Computed values

LDA gives Fe1 Ir3 [#221] (+1.6% uniaxial strain along [001]) a net magnetic moment of 0.00 μB/atom.

LDA predicts that Hf1 O6 Pt1 Sr2 [#12] (at 10 GPa) has a theoretical smallest direct gap of 1.908 eV.

r²SCAN predicts that Li1 Mn1 O1 Sb1 [#51] has a density of 5.001 g/cm³, a mean distance to the nearest neighbour of 2.116 Å, a lattice constant a of 6.035 Å, a lattice constant b of 3.248 Å, a lattice constant c of 6.763 Å and a mean distance from the Sb site to its 15 nearest neighbours of 3.157 Å.

LDA gives Al3 In1 P3 Sb1 [#25] (remark: doubtful) a hole mass (harmonic mean over directions) of 0.255 m_e.

PBEsol gives Mo1 O12 W3 [#25] (-0.5% biaxial strain in the (010) plane) a volume of 13.9 Å³/atom.

r²SCAN predicts that Cu1 Ga1 U1 [#189] has a net magnetic moment of 0.95 μB/atom.

rev-vdW-DF2 gives Al4 Co2 Cu1 [#12] (remark: doubtful: it includes the strain energy of another functional's geometry) a formation energy of -0.18 eV/atom.

PBEsol predicts that CsLaSi2O6 [P4/mmm] has a mean electron effective mass of 0.26 m_e.

PBEsol gives Co3 La4 Zn1 [#25] (on the lattice of La4Pt3Zn) a net magnetic moment of 0.13 μB/atom.

PBEsol predicts that Ga8 W1 [#139] has a lowest optical phonon at the zone centre (negative if imaginary) of -46.08 cm⁻¹.

r2SCAN+rVV10 gives NbCu2CoAl2 [Pmma] (-1% uniaxial strain along [010]) a volume of 12.9 Å³/atom.

r²SCAN predicts that Al4 Co1 Mg1 O8 [#216] has a net magnetic moment of 0.21 μB/atom.

PET-OMAD-S (machine-learned potential) predicts that Mg3 Pd2 Ru1 Si3 [#189] has a formation energy of -0.55 eV/atom.

HSE06 gives Hg1 Pb5 Se3 Te3 [#156] a theoretical smallest direct gap of 1.043 eV.

HSE06 predicts that Sc2 Se2 Te1 [#71] (-0.5% biaxial strain in the (001) plane) has a volume of 26.8 Å³/atom.

r²SCAN gives Cl6 Sn1 Zn1 [#143] a formation energy of -1.11 eV/atom.

PBEsol gives Hf1 Sc1 Y2 Zn12 [#187] a reflectance at 589 nm of 57.94 %, a refractive index at 589 nm of 2.177, an extinction coefficient at 589 nm of 3.257, a refractive index at 193 nm of 1.054 and an extinction coefficient at 193 nm of 2.424.

PBEsol gives Be2 Mg2 Te5 Zn1 [#160] (at 2 GPa) a density of states within about 0.2 eV of the Fermi level of 0.243 states/eV per atom.

r²SCAN predicts that Hf5 Te4 [#87] has a lattice constant a of 10.70 Å, a lattice constant c of 3.788 Å, a density of 10.74 g/cm³, a mean distance to the nearest neighbour of 2.923 Å, a shortest distance from Te to its first shell of neighbours of 2.902 Å and a longest distance from Te to its first shell of neighbours of 3.089 Å.

HISS gives Cu1 Ni4 Pt3 [#139] (at 5 GPa) a theoretical band gap of 0.00 eV.

HSE06+BSE predicts that F6 K2 Zr1 [#189] (on the lattice of K2UF6) has a binding energy of the lowest direct exciton of 2.828 eV, an energy of the lowest bright exciton of 6.167 eV and a refractive index at 589 nm with excitons of 1.574. In experiments on unstrained F6 K2 Zr1 (monoclinic, C2/c), the refractive index is 1.466 (at 589 nm).

SevenNet-0 (machine-learned potential) gives AgSeO3 [P21/m] a bulk modulus of 44 GPa.

PBEsol predicts that Cr2 K1 O8 Rb1 Sr1 [#160] has a volume of 15.3 Å³/atom.

PBEsol predicts that La2 O2 Si1 [#139] has an elastic constant C33 of 78.26 GPa, an elastic constant C44 of 18.31 GPa, a Poisson's ratio (Hill average) of 0.294, a longitudinal speed of sound in a polycrystal of 4.270 km/s, a transverse speed of sound in a polycrystal of 2.307 km/s and an elastic Debye temperature of 276.5 K.